DFT results

| crystal | symmetry | functional | remark | result |
|---|---|---|---|---|
| Cu(IO3)2 | P21/m | DFT-HSE06 | - | calculated least direct gap 3.73 eV; calculated band gap with spin-orbit coupling 3.44 eV |
| monoclinic MgPdZn11 | C2/m | DFT-r2SCAN | - | quadrupole coupling size (Pd) 49.7 MHz; highest NQR line (Pd) 14.6 MHz |
| monoclinic Tl4CeTe4 | C2/m | r2SCAN+rVV10 | - | energy above hull 47 meV/atom; cohesive energy 3.34 eV/atom; density 7.64 g/cm³; formation energy with spin-orbit coupling -0.651 eV/atom |
| cubic ScVFe4 | F-43m | DFT-r2SCAN | metallic, and in good metals electrons carry most of the heat | bulk over shear modulus 1.69; longitudinal sound speed 5.96 km/s; transverse sound speed 3.43 km/s; mean sound speed 3.81 km/s; Debye temperature 473 K; minimum lattice thermal conductivity 1.2 W/(m K) |
| triclinic Mn7(PO4)6 | P-1 | r2SCAN+U | - | electron mass (at 4° from a) 0.94 m_e; electron mass (at 17° from the normal to the ab plane) 3.3 m_e; electron mass (at 2° from the normal to the ac plane) 38 m_e |
| orthorhombic V5Ru3 | Cmmm | DFT-r2SCAN | - | reflectance (450 nm) 63 %; reflectance (550 nm) 60 %; reflectance (633 nm) 60 %; reflectance (650 nm) 60 % |
| rhombohedral TiNbC | R-3m | DFT-r2SCAN | - | mean Bader charge (Ti) 1.14 e; mean Bader charge (Nb) 0.93 e; mean Bader charge (C) -2.07 e |
| tetragonal HfZr2Si2 | P4/mbm | DFT-r2SCAN | - | plasma frequency 3.38 eV; rms Fermi velocity 3.36 ×10⁵ m/s; resistivity times mean free path 15.1 ×10⁻¹⁶ Ω m²; lowest plasma frequency 3.10 eV; highest plasma frequency 3.86 eV; resistivity times mean free path along best axis 11.7 ×10⁻¹⁶ Ω m² |
| tetragonal BaRh2Zn2 | I4/mmm | DFT-r2SCAN | - | resistivity times mean free path along worst axis 28.4 ×10⁻¹⁶ Ω m² |
| tetragonal La2MgFeC | P4/mmm | DFT-r2SCAN | - | unscreened plasma energy of free electrons 2.22 eV; least unscreened plasma energy over polarisations 1.87 eV; lowest plasmon 12.51 eV; plasmonic quality −ε1/ε2 at 633 nm 0.10; sunlight absorbed by an opaque piece 44 %; daylight through a 10 nm film 27 % |
| hexagonal FrSnP | P63mc | r2SCAN+rVV10 | - | electrons per atom (filled shells, Sn 5s) 1.6; band centre from the valence band top (filled shells, Sn 5s) -6.78 eV; electrons per atom (filled shells, Sn 5p) 2.4; electrons per atom (filled shells, P 3p) 3.9; band centre from the valence band top (filled shells, P 3p) -2.84 eV |
| MnCoP2 | Pmn21 | DFT-r2SCAN | - | volume 11.7 Å³/atom |
| C14H10Br2N2 | P21/c | r2SCAN + spin-orbit coupling | - | r2SCAN gap with the coupling 2.30 eV |
| YPd3Ga2 | P6/mmm | DFT-r2SCAN | - | volume 17.5 Å³/atom |
| monoclinic scandium tellurite | P21/c | DFT-r2SCAN | - | hole mass (at 10° from the normal to the ab plane) 4.2 m_e; hole mass (along b) 7.5 m_e; hole mass (at 10° from a) 16 m_e |
| tetragonal Cs4WF10 | I4 | r2SCAN + spin-orbit coupling | - | valence spin splitting 0.00 meV; conduction spin splitting 0.00 meV |
| hexagonal LuPtP | P-6m2 | DFT-r2SCAN | - | states at the Fermi level per eV per atom of its element (Lu 5d) 0.46; states at the Fermi level per eV per atom of its element (Lu 4f) 0.002; states at the Fermi level per eV per atom of its element (Pt 5d) 0.18; states at the Fermi level per eV per atom of its element (P 3p) 0.19 |
| monoclinic GaZr5S8 | C2/m | DFT-r2SCAN | - | interband ε2 (0.5 eV) 40; interband ε2 (0.75 eV) 26; interband ε2 (1 eV) 21; interband ε2 (1.25 eV) 14; interband ε2 (1.5 eV) 7.4; interband ε2 (2 eV) 4.0 |
| trigonal KMgRhCl6 | P312 | r2SCAN+rVV10 | - | electron effective mass 6.70 m_e |
| Mg2TeS4 | Fdd2 | DFT-r2SCAN | - | calculated least direct gap with spin-orbit coupling 1.41 eV |
| tetragonal Cs4Mg3Cl10 | I4/mmm | r2SCAN+rVV10 | - | mean Bader basin volume (Cs) 35.2 Å³; mean Bader basin volume (Mg) 5.6 Å³; mean Bader basin volume (Cl) 30.7 Å³ |
| cubic MgS2 | Pa-3 | DFT-r2SCAN | - | distance to the next valence band 0.00 eV |
| Hf2Zn2Sn | Cmmm | DFT-r2SCAN | - | absorption of a small sphere in water (400 to 700 nm) 13 μm²/μm³; absorption of a small sphere in water (700 to 1350 nm) 4.1 μm²/μm³ |
| tetragonal MgIr4Zn2Sn | P4/mmm | DFT-r2SCAN | - | permittivity at 633 nm (ε1) 1.2; permittivity at 633 nm (ε2) 15 |
| monoclinic NiB2S4O16 | C2/c | r2SCAN+U | - | magnetic moment 0.09 μB/atom |
| Sr6SbP2Cl3 | C2/m | r2SCAN+rVV10 | - | electrons per atom (filled shells, Sb 5s) 1.7; band centre from the valence band top (filled shells, Sb 5s) -7.97 eV; electrons per atom (filled shells, Sb 5p) 5.0; band centre from the valence band top (filled shells, Sb 5p) -1.01 eV; electrons per atom (filled shells, P 3p) 5.0; band centre from the valence band top (filled shells, P 3p) -1.29 eV |
| rhombohedral Zr3Fe8In | R3m | DFT-r2SCAN | - | states at the Fermi level 0.65 per eV per atom |
| orthorhombic SrTaS3 | Pnma | DFT-r2SCAN | - | volume 21.2 Å³/atom |
| tetragonal SrAg2O4 | I41/a | DFT-r2SCAN | - | elastic constant (C11) 141 GPa; elastic constant (C12) 60.8 GPa; elastic constant (C13) 79.1 GPa; elastic constant (C33) 264 GPa; elastic constant (C44) 43.0 GPa; elastic constant (C66) 33.5 GPa |
| Sr3CaBi2O9 | P-1 | DFT-r2SCAN | - | electrons per atom (filled shells, Bi 6s) 1.0; band centre from the valence band top (filled shells, Bi 6s) -8.31 eV; electrons per atom (filled shells, Bi 6p) 1.1; band centre from the valence band top (filled shells, Bi 6p) -3.53 eV; electrons per atom (filled shells, O 2p) 5.1; band centre from the valence band top (filled shells, O 2p) -1.42 eV |
| GeSbF5 | P1 | DFT-HSE06 | - | calculated least direct gap 5.62 eV; calculated band gap with spin-orbit coupling 5.49 eV; calculated least direct gap with spin-orbit coupling 5.54 eV |
| cubic ZrFe10B3 | Fm-3m | DFT-r2SCAN | - | formation energy -0.13 eV/atom |